Computed values

Compound  Case  Method  B Bader charge q (ground state) [e]  Shift in the QTAIM atomic charge of B from its value in the defect-free crystal [e]
hexagonal BN  C_N-Si_B pair, at the measured lattice, charge 0, atom: B with 2 N at 1.44 to 1.47 Å and 1 C at 1.47 Å, 1.5 Å from the defect  DFT-r2SCAN  2.13  -0.09